| Crystal | System | Functional | Remark | Result |
|---|---|---|---|---|
| hydroxylated wurtzite ZnO(0001) (5.6 bridging OH/nm²) | surface O atom (bonded to 3 Zn, and to In of the adsorbate; 0.1 Å below the adsorbate-free surface's top heavy atom) beside the adsorbed product of the step O-H* + InMe3 → O-InMe2* + CH4, surface concentration Γ = 0.92 nm⁻² | HSE06 ΔSCF on r2SCAN+rVV10 geometries | its lab check passed, but had no case like this; the slab has an unscreened polarization field; the slab's own field lowers the top's lines by roughly 0.2 eV against the substrate's; the product may have lower forms | core-level O 1s binding energy (from the vacuum level of the adsorbate-free surface, calibrated to one measured line) 532.27 eV; core-level O 1s binding-energy shift (relative to the substrate's own line) -0.84 eV |
| clean Ru(0001) | O atom (in OS; bonded to S, and to Ru of the surface) of reacted SOCl2 (split into OS (on Ru) and 2 × Cl (on Ru)), surface concentration Γ = 0.99 nm⁻² | RPBE ΔSCF on r2SCAN+rVV10 geometries | other products may be lower | core-level O 1s binding energy (from the Fermi level, calibrated to one measured line) 529.84 eV |
| OH-terminated m-ZrO2(-111) (4.5 bridging OH nm⁻²) | O atom (in C2F3O2; bonded to C, and to Zr of the surface) of reacted CF3COOH (split into C2F3O2 (on Zr) and H (on O)), surface concentration Γ = 0.75 nm⁻² | PBEsol ΔSCF on r2SCAN+rVV10 geometries | its lab check passed, but had no case like this; other products may be lower | core-level O 1s binding energy (from the vacuum level of the adsorbate-free surface, calibrated to one measured line) 537.09 eV; core-level O 1s binding-energy shift (relative to the substrate's own line) 2.26 eV |
| HfO2(-111) (monoclinic, hydroxylated, 2.3 terminal OH nm⁻² + 2.3 bridging OH nm⁻²) | surface O atom (bonded to 2 Hf, and to Hf of the adsorbate; accepting an H bond from O; 0.7 Å below the adsorbate-free surface's top heavy atom) beside reacted HfCl4 (split into Cl3Hf (on Hf and O) and Cl (on Hf)), surface concentration Γ = 0.76 nm⁻² | HSE06 ΔSCF on r2SCAN+rVV10 geometries | its lab check passed, but had no case like this; other products may be lower | core-level O 1s binding energy (from the vacuum level of the adsorbate-free surface, calibrated to one measured line) 535.55 eV; core-level O 1s binding-energy shift (relative to the substrate's own line) 0.36 eV |
| α-cristobalite SiO2 (101) with silanol number αOH = 4.9 nm⁻² (single silanols) | surface O atom (bonded to Si, and to Ru of the adsorbate; accepting an H bond from O; 0.4 Å below the adsorbate-free surface's top heavy atom) beside the adsorbed product of the step O-H* + RuCp2 → O-Ru(C5H5)* + CpH, surface concentration Γ = 0.61 nm⁻² | PBEsol ΔSCF on r2SCAN+rVV10 geometries | its lab check passed, but had no case like this; the product may have lower forms | core-level O 1s binding energy (from the vacuum level of the adsorbate-free surface, calibrated to one measured line) 535.97 eV; core-level O 1s binding-energy shift (relative to the substrate's own line) -1.97 eV |
| amorphous Al2O3 with 7.2 OH per nm² | surface O atom (bonded to H and Al, and to Al of the adsorbate; level with the adsorbate-free surface's top heavy atom) beside intact adsorbed AlMe2(OiPr), coverage 0.90 per nm² | r2SCAN ΔSCF on r2SCAN+rVV10 geometries | its lab check passed, but had no case like this; one small patch, and a learned potential made the glass; the surface is metastable, as it has a lower form; a bond of the surface opens | core-level O 1s binding energy (from the vacuum level of the adsorbate-free surface, calibrated to one measured line) 538.30 eV; core-level O 1s binding-energy shift (relative to the substrate's own line) 2.27 eV; initial-state part of the O 1s shift (relative to the substrate's own line) 1.36 eV; final-state (screening) part of the O 1s shift (relative to the substrate's own line) 0.91 eV |
| clean Mo(110) | O atom (in ClMoO; bonded to Mo, and to 3 Mo of the surface) of reacted MoOCl4 (split into ClMoO (on Mo) and 3 × Cl (on Mo)), surface concentration Γ = 0.89 nm⁻² | PBEsol ΔSCF on r2SCAN+rVV10 geometries | its lab check passed, but had no case like this; other products may be lower | core-level O 1s binding energy (from the Fermi level, calibrated to one measured line) 531.09 eV |
| clean Co(0001) | O atom (in CO; bonded to C) of the adsorbed product of the step Ru(dmbd)(CO)3 → Ru(dmbd)(CO)2* + CO* (dmbd = 2,3-dimethylbutadiene), surface concentration Γ = 1.19 nm⁻² | r2SCAN ΔSCF on r2SCAN+rVV10 geometries | its lab check passed, but had no case like this; the product may have lower forms | core-level O 1s binding energy (from the Fermi level, calibrated to one measured line) 530.81 eV |
| hydroxyl-covered β-Ga2O3(010) slab with 5.8 terminal and 5.8 bridging OH per nm² of surface | surface O atom (bonded to 2 Ga, and to Hf of the adsorbate; 1.6 Å below the adsorbate-free surface's top heavy atom) beside the adsorbed product of the step O-H* + Hf(NEtMe)4 → O-Hf(NEtMe)3* + HNEtMe, surface concentration Γ = 0.73 nm⁻² | HSE06 ΔSCF on r2SCAN+rVV10 geometries | its lab check passed, but had no case like this; the product may have lower forms | core-level O 1s binding energy (from the vacuum level of the adsorbate-free surface, calibrated to one measured line) 535.30 eV; core-level O 1s binding-energy shift (relative to the substrate's own line) -0.45 eV |
| bare a-InGaZnO4 | surface O atom (bonded to Ga, and to C of the adsorbate; level with the adsorbate-free surface's top heavy atom) beside intact adsorbed hexafluoroacetylacetone (enol), surface concentration Γ = 0.86 nm⁻² | HSE06 ΔSCF on r2SCAN+rVV10 geometries | its lab check passed, but had no case like this; one small patch, and a learned potential made the glass; at best metastable, as a reacted form is lower; a bond of the surface opens | core-level O 1s binding energy (from the vacuum level of the adsorbate-free surface, calibrated to one measured line) 537.79 eV; core-level O 1s binding-energy shift (relative to the substrate's own line) 1.74 eV |
| gaseous carbonyl fluoride (COF2) | O atom (bonded to C), isolated gas-phase molecule | RPBE ΔSCF on r2SCAN+rVV10 geometries | - | core-level O 1s binding energy (from the vacuum level, calibrated to one measured line) 540.42 eV; core-level O 1s binding-energy shift (relative to O bonded to 2 H in gaseous H2O) 0.52 eV |
| hydroxyl-covered hexagonal La2O3(0001) bearing 10.0 OH groups per square nanometer | surface O atom (bonded to H and 2 La, and to Hf of the adsorbate; donating an H bond to O; 0.1 Å above the adsorbate-free surface's top heavy atom; one of 2 alike) beside the adsorbed product of the step O-H* + HfCl4 → O-HfCl3* + HCl, surface concentration Γ = 0.83 nm⁻² | HSE06 ΔSCF on r2SCAN+rVV10 geometries | its lab check passed, but had no case like this; one of several forms of this termination; the surface is metastable, as it has a lower form; the product may have lower forms; a little less sure, as it converged slowly | core-level O 1s binding energy (from the vacuum level of the adsorbate-free surface, calibrated to one measured line) 534.73 eV |